First-principles data

## BaPdCuGa [R3m], (11-20) surface, 8.7 Å film
WC results
work function: 3.01 eV

## (001) orthorhombic YNi2Zn surface [Pmma], 13.0 Å film
PBEsol results
work function: 3.57 eV

## CaMgO6 [C2]
HSE06 results
volume: 10.7 Å³/atom

## (010) monoclinic Ni3AgSn2Bi surface [Cm], 10.4 Å film
HSE06 results
calculated band gap: 0.00 eV

## In3Ga3S2Te4 [Cm], sheet, 2 layers
HSE06+D3 results
mean distance to the nearest neighbour: 2.582 Å
height between the outermost atoms: 13.90 Å
mean spacing of the layers: 7.912 Å

## triclinic ZnCd4S4Se [P1]
WC results
remark: doubtful: it includes the strain energy of another functional's geometry
energy of mixing from Cd5S4Se and Zn5S4Se in the I-4 structure: 4.238 meV/atom

## palmierite-type Ba3Nb2O8 [R-3m], Ca substituting for Ba (6-fold site), 1 in 12
HSE06 results
substitution energy: 0.55 eV

## tetragonal Pd3PtNi4Ge2Ti2 [I4mm]
PBEsol results
volume: 13.7 Å³/atom

## SnGe4Se4Te [R3m]
PBEsol results
remark: doubtful: the gap is so narrow that the bands may be inverted
electron effective mass: 0.12 m_e

## orthorhombic ZrTe5 [Cmcm], Co substitutional on Zr, 1 in 6
r²SCAN+rVV10 results
remark: doubtful: the moment doesn't fit the electron count, so bands are partly filled on this k-mesh
net spin moment of the cell: 3.5 μB
largest spin moment on one atom: 2.233 μB

## tetragonal Y3AgGa12 [P4/mmm]
r²SCAN+SOC results
density of states within about 0.4 eV of the Fermi level: 0.316 states/eV per atom

## (010) monoclinic YWN3 surface [C2/m], 5.3 Å film
HSE12s results
calculated smallest direct gap: 1.434 eV

## V2Ir3Zn [P4/mmm], (110) surface, 7.9 Å film
PBEsol results
surface energy: 2.93 J/m2

## tetragonal Pt4Pd3Al [I4/mmm], neutral Pd vacancy defect (next to 4 Al and 8 Pt), 32-atom cell, from the pure elements
SG4 results
remark: doubtful: it includes the strain energy of another functional's geometry
formation energy: 1.61 eV

## (010) monoclinic BiAs3Se6 surface [P21/m], 7.7 Å film
PBEsol results
mean distance to the nearest neighbour: 2.460 Å
distance between the film's outermost nuclei: 6.629 Å
shortest distance between two atoms: 2.339 Å

## (101) tetragonal Zr2Co2Cu surface [P4/mbm], 12.2 Å film
vdW-DF2 results
remark: doubtful: it includes the strain energy of another functional's geometry
surface energy: 1.45 J/m2

## monoclinic Hf2ZrTaS8 [C2/m]
r²SCAN+D3(BJ) results
lattice constant a: 11.75 Å
lattice constant b: 7.131 Å
lattice constant c: 8.522 Å

## trigonal TlCdSbBr6 [P312], neutral Br vacancy defect, 27-atom cell, from the pure elements
r2SCAN results
formation energy: 2.37 eV

## Sc5Ir4Ga [P4/mmm]
PBEsol results
volume: 16.6 Å³/atom

## HfTiMoSi6 [P2]
HSE12s results
density of states within about 0.4 eV of the Fermi level: 0.229 states/eV per atom

## Sb6S4Se2Te3, neutral S antisite on the Se site (3-fold site) in a sheet, 30-atom cell
GAM results
remark: doubtful
ionization potential: 4.88 eV

## rhombohedral AlCl3 [R-3], free-standing 2D crystal, 1 layer
HSE06+D3 results
calculated smallest direct gap: 7.147 eV

## cinnabar-type HgSe, Ge substitutional on Hg, 1 in 12
r²SCAN+rVV10 results
calculated widest gap near the Fermi level: 0.576 eV
calculated gap between filled and empty levels: 0.576 eV
measured: undoped HgSe (F-43m): band gap = 0.0 eV (zero-gap material)

## hexagonal NbSe2 [P63/mmc], Ge substitutional on Se (site 2 of 2), 1 in 32
SevenNet-0 (machine-learned potential) results
remark: doubtful: it includes the strain energy of another functional's geometry
substitution energy: 1.46 eV